[r2SCAN+rVV10] (100) Al2GeSn2Te8Zn7 surface [P-4m2, #115] (remark: perhaps lowered by a distortion): surface formation energy = 0.6 J/m^2
[r2SCAN+rVV10] (110) GeIn2Po surface [I-42d, #122]: surface formation energy = 0.5 J/m^2
[DFT (r2SCAN)] (2-1-13) O12RhW3Y surface [R-3, #148] (remark: perhaps lowered by a distortion): surface formation energy = 0.7 J/m^2
[DFT (r2SCAN)] TiN [F-43m], (110) surface: surface formation energy = 1.9 J/m^2
[DFT (r2SCAN)] (112) Al2HfMn4Nb surface [P4/mmm, #123]: surface formation energy = 1.8 J/m^2
[DFT (r2SCAN)] Ti6CrFe5N2 [R-3m], (0001) surface: surface formation energy = 2.2 J/m^2
[DFT (r2SCAN)] (10-11) Hf2Mn3Si surface [P6_3/mmc, #194]: surface formation energy = 2.3 J/m^2
[DFT (r2SCAN)] TiMnCo4Ge2 [Amm2], (100) surface: surface formation energy = 1.9 J/m^2
[DFT (r2SCAN)] Ti3Mn2Si3 [P63/mcm], (10-10) surface: surface formation energy = 2.3 J/m^2
[DFT (r2SCAN)] (213) B2S surface [I4_1/amd, #141]: surface formation energy = 1.7 J/m^2
[DFT (r2SCAN)] (2-1-16) Cr3FeTe6Ti surface [R3, #146]: surface formation energy = 0.4 J/m^2
[DFT (r2SCAN)] (010) GdO4Ru surface [Pc, #7]: surface formation energy = 1.2 J/m^2